Simulation summary

Crystal & Case & Method & Remark & O 1s binding energy shift in the initial-state approximation, relative to the O mean in the pristine film [eV] & Initial-state ΔBE(O 1s) vs. the same atom without the defect [eV] \\
\hline
amorphous indium gallium oxide with an atomic In:Ga ratio of 1:1 & O atom (bonded to 2 In and 1 Ga; 3.12 Å from the defect) at an O vacancy (charge 0; the missing O was bonded to 1 In and 2 Ga; nearest metals Ga at 1.5 Å, In at 1.6 Å, Ga at 2.6 Å, Ga at 3.3 Å and In at 3.4 Å) & DFT-r2SCAN & not checked against measurements; a learned potential made the glass; with the core hole its sign may differ & -0.37 & -0.05 \\
a-Ga2O3 & O atom (bonded to 3 Ga; 3.41 Å from the defect) at interstitial H (charge +1; as a hydroxyl; nearest metals Ga at 2.4 Å, Ga at 2.5 Å, Ga at 2.5 Å, Ga at 2.6 Å and Ga at 3.0 Å) & DFT-r2SCAN & not checked against measurements; a learned potential made the glass; without the cell's charged background, about 0.2 eV higher per unit of positive charge; with the core hole its sign may differ & 0.02 & -0.01 \\
amorphous indium zinc oxide with an atomic In:Zn ratio of 5:1 & O atom (bonded to 3 In and 1 Zn; 2.91 Å from the defect) at an O vacancy holding one H (charge +1; as H on metal; the missing O was bonded to 2 In and 1 Zn; nearest metals Zn at 1.9 Å, In at 2.2 Å, In at 2.6 Å, Zn at 2.7 Å and In at 3.3 Å) & DFT-r2SCAN & not checked against measurements; a learned potential made the glass; includes a lasting rearrangement of the glass; without the cell's charged background, about 0.2 eV higher per unit of positive charge; with the core hole its sign may differ & -0.18 & -0.01 \\
amorphous In-Ga-Zn oxide (In:Ga:Zn = 2:1:3) & O atom (bonded to 2 In and 2 Zn; 3.08 Å from the defect) at interstitial H (charge -1; as H on metal; nearest metals In at 1.9 Å, In at 2.0 Å, In at 3.0 Å, Zn at 3.5 Å and Zn at 3.6 Å) & DFT-r2SCAN & not checked against measurements; a learned potential made the glass; usually not the lowest form at this charge; includes a lasting rearrangement of the glass; without the cell's charged background, about 0.2 eV higher per unit of positive charge; with the core hole its sign may differ & -0.13 & -0.12 \\
amorphous In-Ga oxide (In:Ga = 1:5) & O atom (of a hydroxyl; neighbours Ga at 1.91 Å (which has 5 O), Ga at 1.96 Å (5 O); H at 0.986 Å; 0.99 Å from the defect) at interstitial H (charge -1; as a hydroxyl; nearest metals Ga at 2.4 Å, Ga at 2.5 Å, Ga at 2.5 Å, Ga at 2.7 Å and Ga at 2.8 Å) & DFT-r2SCAN & not checked against measurements; a learned potential made the glass; metals trap two of the electrons, and in HSE06 such forms are almost never as stable as charge +1; without the cell's charged background, about 0.2 eV higher per unit of positive charge; with the core hole its sign may differ & 0.69 & 0.92 \\
underdense amorphous InGaZnO4 of density 5.24 g/cm³ & O atom (bonded to 1 In and 2 Ga; 3.37 Å from the defect) at interstitial H (charge +1; as a hydroxyl; nearest metals Ga at 2.4 Å, Ga at 2.6 Å, In at 2.8 Å, In at 3.1 Å and Zn at 3.3 Å) & DFT-r2SCAN & not checked against measurements; a learned potential made the glass; includes a lasting rearrangement of the glass; without the cell's charged background, about 0.2 eV higher per unit of positive charge; with the core hole its sign may differ & -0.48 & 0.10 \\